DFT results

PET-OMat-S (machine-learned potential) gives SSeZn₂ [I4̄2d, tetragonal] a formation energy from the elements of -0.76 eV per atom.
HSE06 predicts that Sc2SiO2 [I4/mmm] has a computed Eg of 0.00 eV.
HSE06 predicts that CdIn₆Y₃Zn₂ [C2/m, monoclinic] has an electronic DOS in a window of about ±0.4 eV centered on the Fermi energy of 0.298 states/eV per atom, a highest zone-center phonon frequency of the computed cell of 186.3 cm-1 and a mixing enthalpy with respect to P4/mmm YZnIn₂ and P4/mmm YCdIn₂ of 2.822 meV atom⁻¹.
r2SCAN predicts that Cu₄LiNb [F4̄3m, cubic] has a formation energy from the elements of 0.14 eV per atom.
HISS gives Ca₂IrPt₃ [R3̄m, rhombohedral] a minimum optical phonon frequency ω_min at the Γ point (imaginary modes negative) of 73.02 cm-1.
SevenNet-0 (machine-learned potential) predicts that In₂MoO₈Sb [Cmmm, orthorhombic] (remark: not the ground state) has an arithmetic mean of the Voigt and Reuss shear moduli of 65.38 GPa, a Young's modulus (Voigt–Reuss–Hill average) of 174.4 GPa, a νH of 0.334, a vL (polycrystal) of 6.462 km/s, an isotropic aggregate VS of 3.229 km/s and a θD from the mean sound velocity of 462.3 K.
r2SCANh gives Cd₂O₅Zn₃ [R3m, rhombohedral] a computed Eg of 0.93 eV. When Cd0.4Zn0.6O (alloy, wurtzite, P63mc) is measured, the optical gap is 2.95 eV (direct, electrodeposited polycrystalline film, optical transmission).
HSE06 predicts that CrNb₅ [Cmmm, orthorhombic] (under biaxial strain of -3.6% in the (010) plane) has a computed Eg of 0.00 eV.
HSE06+BSE gives ilmenite magnesium titanium trioxide (under uniaxial strain of -4.5% in the [0001] direction) a binding energy E_bind of the lowest momentum-direct exciton of 0.914 eV, a lowest bright exciton energy of 4.372 eV and a refractive index n at 589 nm with electron-hole interaction of 2.262. Experiment gives unstrained MgTiO3 (geikielite (hexagonal), R-3) a refractive index of 2.19 (mean index).
r2SCAN+D4 predicts that CdS₂SeZn₂ [Imm2, orthorhombic] has a minimum optical phonon frequency ω_min at the Γ point (imaginary modes negative) of 55.48 cm-1, a direction-averaged optical dielectric constant of 5.830 and an isotropically averaged refractive index n(λ → ∞) of 2.415.
PET-OMat-S (machine-learned potential) gives Al₃InP₃Sb [Amm2, orthorhombic] an arithmetic mean of the Voigt and Reuss shear moduli of 32.95 GPa, a Young's modulus (Voigt–Reuss–Hill average) of 84.05 GPa, a νH of 0.275, an empirically predicted hardness HV of 4.976 GPa, a vL (polycrystal) of 5.492 km/s and an isotropic aggregate VS of 3.059 km/s.
MACE-MPA-0 (machine-learned potential) predicts that La₂MnO₄ [I4/mmm, tetragonal] (P = 16 GPa) (remark: doubtful: it relaxed to a cell whose proportions differ from the given one's by over 8%) has a highest zone-center phonon frequency of the computed cell of 531.9 cm-1.
PET-OMat-S (machine-learned potential) predicts that AsBePSn [I2₁2₁2₁, orthorhombic] has a bulk modulus B of 65 GPa.
PBEsol predicts that CaO₈Sc₄Sr [F4̄3m, cubic] (under biaxial strain of +0.75% in the (110) plane) has a strain energy of 1.055 meV atom⁻¹ and an average in-plane stress (tensile positive) of 1.672 GPa.
r2SCAN predicts that Mg₂N₄SiSn [I4̄2m, tetragonal] (P = 4 GPa) (remark: without LO-TO splitting) has a highest Γ-point phonon frequency of 805 cm-1.
PBEsol predicts that Cd2HgSeTe2 [C2] has a mh* (harmonic average over directions) of 0.428 mₑ, an arithmetic mean of the Voigt and Reuss shear moduli of 16.72 GPa, a Young's modulus (Voigt–Reuss–Hill average) of 43.70 GPa, a νH of 0.307 and a vL (polycrystal) of 2.837 km/s.